DFT-r2SCAN run on MgAl2Se4 (P-42m), S substituting for Se, 1 in 16 finished: calculated largest spacing between adjacent energy levels near the Fermi level = 2.668 eV, calculated energy gap between occupied and unoccupied states = 2.668 eV
DFT-PBEsol run on Cr3HfTi2N6 (P3m1, #156), neutral missing nitrogen atom (site 2 of 6), 48-atom cell, from the pure elements finished: formation enthalpy = 2.34 eV
MS-PBEl run on ordered Hf0.5Ti0.5Se2 (P2/m, #10) finished: DOS near EF (about ±0.4 eV) = 0.180 states/eV per atom
SevenNet-0 (machine-learned potential) run on gamma′-trinickel aluminide, substitutional germanium on the nickel site, 1 in 24 finished: substitution energy = -0.42 eV
r2SCAN+D3(BJ)-ATM run on Sc4Zr5 (I4/mmm), (110) surface, 20.2 Å film finished: specific surface energy = 1.36 J/m2
WC run on La2FeMoCu2Al10 (C2, #5) (remark: doubtful: it includes the strain energy of another functional's geometry) finished: mixing energy relative to LaFeCuAl5 and LaMoCuAl5 in the Imm2 structure = 12.77 meV per atom
DFT-PBEsol run on ordered Al0.25In0.5Ga0.25P0.25As0.75 (Cm, #8) finished: V/N = 24.7 Å3/atom
DFT-r2SCAN run on Ag2CdSnTe2SSe (P1, #1) finished: formation energy = -0.34 eV atom⁻¹
HISS run on Pb3CdSSe3 (Cm, #8) finished: calculated direct gap Eg,dir = 1.585 eV, directionally averaged hole effective mass (harmonic mean) = 0.248 m0
DFT-r2SCAN run on CaAgAsO4 (I-4, #82), substitutional potassium on the calcium site, 1 in 4 finished: substitution energy = 3.66 eV
DFT-r2SCAN run on PtCoO2 (R-3m, #166), substitutional magnesium on the platinum site, 1 in 7 finished: a-axis lattice constant = 2.824 Å, c lattice constant = 17.82 Å, mean dopant-site bond length (CN = 2) = 2.011 Å, relative variation of the volume per atom = 0.313 %
DFT-PBEsol run on La3Al2I2 (P-1, #2), neutral aluminum-on-iodine antisite (next to 1 I and 4 La), 28-atom cell finished: DOS near EF (about ±0.4 eV) = 0.675 states/eV per atom
DD-RSH-CAM run on FrKCl2 (R-3m, #166), substitutional sodium on the potassium site, 1 in 7 finished: calculated largest spacing between adjacent energy levels near the Fermi level = 8.110 eV, calculated energy gap between occupied and unoccupied states = 8.110 eV
r2SCAN+D3(BJ) run on Zr2TiS6 (P-3m1, #164), neutral missing zirconium atom, 36-atom cell (remark: doubtful: the moment doesn't fit the electron count, so bands are partly filled on this k-mesh) finished: net spin magnetic moment per cell = 0.668 Bohr magnetons, maximum site-projected spin moment = 0.140 Bohr magnetons
r2SCAN+D3(BJ) run on orthorhombic silicon(IV) selenide (Ibam, #72), substitutional ruthenium on the silicon site, 1 in 12 finished: substitution energy = 2.23 eV
HISS run on In3PSb2 (P-3m1, #164), (11-20) face, 6.0 Å film finished: WF = 4.31 eV